Task: estimate the PBE0 result for Ga on Zr's site next to Ga on Zr's site in monoclinic ZrO2 (P21/c).
Answer: (0/-2) CTL above the VBM 1.98 eV

Q: What does r2SCAN with HSE06 band edges give for a vanadium-on-lanthanum antisite defect in monoclinic LaVO4?
A: The (+3/+2) CTL above the VBM is 0.45 eV, the (+3/+2) CTL below the CBM is 4.70 eV, the (+2/+1) CTL above the VBM is 2.55 eV, the (+2/+1) CTL below the CBM is 2.60 eV, the (+1/0) CTL above the VBM is 2.59 eV and the (+1/0) CTL below the CBM is 2.56 eV.

Task: estimate the r2SCAN with HSE06 band edges result for interstitial Pd in BaPd(PO4)2 (C2/m) (remark: further charges may be stable).
Answer: (+1/0) CTL above the VBM 1.96 eV and (+1/0) CTL below the CBM 0.64 eV

Q: What does HSE06 give for an iodine atom occupying a selenium lattice site in CsSnSe3 (P-1) (site 2i at 0.34 0.21 0.95)?
A: The (+1/0) CTL above the VBM is 1.59 eV, the (+1/0) CTL below the CBM is 0.30 eV, the (0/-1) CTL above the VBM is 1.64 eV and the (0/-1) CTL below the CBM is 0.25 eV.

Task: estimate the DD-RSH-CAM result for interstitial P in wurtzite BP (P63mc).
Answer: (+1/0) CTL above the VBM 0.77 eV, (+1/0) CTL below the CBM 0.97 eV, (0/-1) CTL above the VBM 0.81 eV and (0/-1) CTL below the CBM 0.94 eV

Q: What does DD-RSH-CAM give for a vanadium atom occupying a tin lattice site in stannite Ag2CdSnS4?
A: The (0/-1) CTL above the VBM is 0.69 eV.

Q: What does HSE06 give for a vacant bromine site in cubic perovskite CsGeBr3 (remark: By its imaginary polar vibration the perfect crystal would distort at 0 K, and these numbers are for the undistorted form)?
A: The (+1/-1) CTL above the VBM is 0.66 eV and the (+1/-1) CTL below the CBM is 0.21 eV.

Q: What does DD-RSH-CAM give for a selenium-on-indium antisite defect in BiInSe3 (R3m) (remark: further charges may be stable)?
A: The (+1/-1) CTL above the VBM is 0.64 eV and the (+1/-1) CTL below the CBM is 0.60 eV.

Q: What does HSE06 give for a native nitrogen interstitial in YSc2N3 (P-3m1)?
A: The (+2/+1) CTL above the VBM is 0.24 eV, the (+2/+1) CTL below the CBM is 0.67 eV, the (+1/0) CTL above the VBM is 0.70 eV, the (+1/0) CTL below the CBM is 0.21 eV, the (0/-1) CTL above the VBM is 0.78 eV and the (0/-1) CTL below the CBM is 0.13 eV.

Task: estimate the HSE06 result for a copper-on-magnesium antisite defect in Cu2MgSnTe4 (I-4).
Answer: (0/-1) CTL above the VBM 0.05 eV and (0/-1) CTL below the CBM 0.66 eV

Q: What does HSE06 give for a phosphorus atom occupying a sulfur lattice site in herzenbergite (SnS)?
A: The (0/-1) CTL above the VBM is 0.00 eV and the (0/-1) CTL below the CBM is 1.18 eV.

Q: What does HSE06 give for a tellurium atom occupying an antimony lattice site in Sr2Sb2O2Se3 (C2/m) (remark: By its imaginary polar vibration the perfect crystal would distort at 0 K, and these numbers are for the undistorted form)?
A: The (+1/-1) CTL above the VBM is 0.40 eV and the (+1/-1) CTL below the CBM is 0.76 eV.